- orthorhombic Sc₂Pd₅Zn (Pbam): DFT-r2SCAN plasma energy ħω_p 2.00 eV, root-mean-square Fermi velocity 3.86 ×10⁵ m/s, resistivity–mean free path product (ρλ) 53.5 ×10⁻¹⁶ Ω m², min. plasma freq. 1.78 eV, largest principal value of ω_p 2.11 eV, ρ_0λ along the best axis 46.8 ×10⁻¹⁶ Ω m²
- trigonal Ca₃Co₂Cu₂P₄ (P3̄m1): DFT-r2SCAN mean Bader atomic volume of calcium 13.1 Å^3, mean Bader atomic volume of cobalt 13.5 Å^3, mean Bader atomic volume of copper 15.7 Å^3, mean Bader atomic volume of phosphorus 23.2 Å^3
- orthorhombic SrCa₂Au₄ (Immm): DFT-r2SCAN mean atoms-in-molecules (AIM) charge on Sr 1.47 e, mean atoms-in-molecules (AIM) charge on Ca 1.41 e, mean atoms-in-molecules (AIM) charge on Au -1.07 e
- monoclinic C₂H₆NaO₃PSe (P2₁/c): r²SCAN + spin-orbit coupling r2SCAN E_g w/ SOC 4.31 eV
- Y2MgFe2 (P4/mbm): DFT-r2SCAN V/N 22 Å³ per atom
- tetragonal VNiRh₆ (I4/mmm): DFT-r2SCAN DOS at E_F 1.11 per eV per atom
- monoclinic BaGa₂SnS₆ (C2/c): r²SCAN+rVV10 band gap pressure coefficient -0.3 meV/GPa, computed band-gap deformation potential dE_g/d ln V 0.02 eV, computed logarithmic volume derivative of the minimum direct bandgap 0.02 eV, bulk modulus 52.8 GPa
- orthorhombic Sc₂MgPd₂ (Immm): DFT-r2SCAN formation energy per atom -0.7 eV per atom
- monoclinic PdSb (P2₁/m): DFT-r2SCAN DOS at the Fermi level (SOC included) 0.48 per eV per atom
- monoclinic Ag₃Sc₃HfS₈ (C2/m): DFT-r2SCAN C44 4.4 GPa, C55 12.8 GPa, C66 42.9 GPa, C15 -21.6 GPa, C25 -7.4 GPa, C35 -31.1 GPa
- monoclinic RbCaMnCl₆ (C2): r²SCAN+U+rVV10 effective electron mass at 3° to the [101] direction 7.5 m_0, electron mass parallel to the b-axis 11 m_0
- C2H6Br2S (P21/c): r²SCAN+rVV10 E_hull 17 meV per atom, E_coh 3.43 eV per atom, density 2.47 g/cm³
- Ba2PdAuBi2 (P-6m2): r²SCAN+rVV10 plasma energy ħω_p 2.91 eV, root-mean-square Fermi velocity 6.60 ×10⁵ m/s, resistivity–mean free path product (ρλ) 39.2 ×10⁻¹⁶ Ω m², min. plasma freq. 0.26 eV, largest principal value of ω_p 3.56 eV, ρ_0λ along the best axis 26.3 ×10⁻¹⁶ Ω m²
- PdSnSb (P21/c): DFT-r2SCAN C44 66.6 GPa, C55 58.6 GPa, C66 17.3 GPa, C15 3.9 GPa, C25 -1.0 GPa, C35 -2.6 GPa
- orthorhombic Ni₃Au₂Ga₈ (Cmmm): DFT-r2SCAN formation energy per atom -0.3 eV per atom
- cubic SrRuZn₃ (Pm3̄m): DFT-r2SCAN occupation n_4d per Ru atom 8.4, centroid of the occupied Ru 4d PDOS (E_F = 0) -1.76 eV, occupation n_3d per Zn atom 10, centroid of the occupied Zn 3d PDOS (E_F = 0) -6.88 eV
- orthorhombic CuAu₂Zn₃ (Cmmm): DFT-r2SCAN C11 180 GPa, C12 94.6 GPa, C13 133 GPa, C22 176 GPa, C23 125 GPa, C33 143 GPa
- rhombohedral Ba₂AgP (R3m): r²SCAN+rVV10 occupation n_5p per Ba atom 6.0, centroid of the occupied Ba 5p PDOS (E_VBM = 0) -12.70 eV, occupation n_4d per Ag atom 9.9, centroid of the occupied Ag 4d PDOS (E_VBM = 0) -3.80 eV, occupation n_3p per P atom 4.9, centroid of the occupied P 3p PDOS (E_VBM = 0) -0.39 eV
- tetragonal BaY₄In₅ (P4/mmm): DFT-r2SCAN DOS at E_F 0.58 per eV per atom
- tetragonal Co₄IrGa₅ (P4/mmm): DFT-r2SCAN magnetization M 0.0 μ_B/atom
- tetragonal La₂Ni₃GaSi₄ (P4̄m2): DFT-r2SCAN mean Bader atomic volume of lanthanum 19.9 Å^3, mean Bader atomic volume of nickel 14.8 Å^3, mean Bader atomic volume of gallium 15.5 Å^3, mean Bader atomic volume of silicon 16.5 Å^3
- tetragonal ScRh₅Al₄ (P4/mmm): DFT-r2SCAN occupation n_3d per Sc atom 1.8, centroid of the occupied Sc 3d PDOS (E_F = 0) -2.99 eV, occupation n_4d per Rh atom 8.5, centroid of the occupied Rh 4d PDOS (E_F = 0) -3.39 eV, occupation n_3p per Al atom 2.1, centroid of the occupied Al 3p PDOS (E_F = 0) -4.62 eV
- monoclinic Ba₃IrO₆ (C2/m): DFT-r2SCAN mean atoms-in-molecules (AIM) charge on Ba 1.57 e, mean atoms-in-molecules (AIM) charge on Ir 2.29 e, mean atoms-in-molecules (AIM) charge on O -1.17 e
- orthorhombic BaAgGe₂ (Cmcm): DFT-r2SCAN formation energy per atom -0.4 eV per atom
- cubic K₂MgMnF₆ (Fm3̄m): r²SCAN+U nearest-neighbour bond length d(Mg–F) 1.98 Å, nearest-neighbour bond length d(Mn–F) 2.10 Å, nearest-neighbour bond length d(K–F) 2.89 Å
- tetragonal Nb₂MoRh₉ (P4/mmm): DFT-r2SCAN zz component of the Nb electric-field-gradient tensor in its principal axis system 0.05 ×10²¹ V/m², (V_xx − V_yy)/V_zz at the Nb site 0.00, Nb quadrupolar coupling magnitude 0.412 MHz, max. NQR freq. (Nb) 0.069 MHz, zz component of the Mo electric-field-gradient tensor in its principal axis system 0.28 ×10²¹ V/m², (V_xx − V_yy)/V_zz at the Mo site 0.00
- ScPd4Ga3 (R-3m): DFT-r2SCAN mean atoms-in-molecules (AIM) charge on Sc 1.63 e, mean atoms-in-molecules (AIM) charge on Pd -0.72 e, mean atoms-in-molecules (AIM) charge on Ga 0.42 e
- rhombohedral Y₈Ge₃PSe₃ (R3̄m): r²SCAN+rVV10 Y-4d N(E_F) per eV per Y atom 0.45, Ge-4s N(E_F) per eV per Ge atom 0.002, Ge-4p N(E_F) per eV per Ge atom 0.14, P-3p N(E_F) per eV per P atom 0.013, Se-4p N(E_F) per eV per Se atom 0.049
- monoclinic AcMnTeO₆ (Cc): r²SCAN+U T_C 7.6 K, mean-field ordering temperature 10 K, Curie-Weiss temperature θ_CW 10 K, bandwidth of the spin-wave dispersion 2.1 meV, spin wave stiffness D 6.0 meV Å², magnetic exchange stiffness (A_ex) 0.08 pJ/m
- Rb2PoSe4 (C2/m): r²SCAN+rVV10 occupation n_4p per Rb atom 6.0, centroid of the occupied Rb 4p PDOS (E_VBM = 0) -10.89 eV, occupation n_6p per Po atom 3.7, centroid of the occupied Po 6p PDOS (E_VBM = 0) -2.58 eV, occupation n_4p per Se atom 4.5, centroid of the occupied Se 4p PDOS (E_VBM = 0) -2.49 eV
- RbSrI2Br (P4/mmm): DFT-HSE06 computed direct gap E_g^dir 4.74 eV, computed band gap including spin-orbit coupling 4.26 eV, computed smallest direct gap including spin–orbit coupling (SOC) 4.40 eV
- C10H6Br4Cl2CoN2 (P-4b2): r²SCAN+rVV10 mean Bader atomic volume of cobalt 10.4 Å^3, mean Bader atomic volume of carbon 9.6 Å^3, mean Bader atomic volume of nitrogen 12.5 Å^3, mean Bader atomic volume of hydrogen 5.3 Å^3, mean Bader atomic volume of bromine 32.1 Å^3, mean Bader atomic volume of chlorine 27.5 Å^3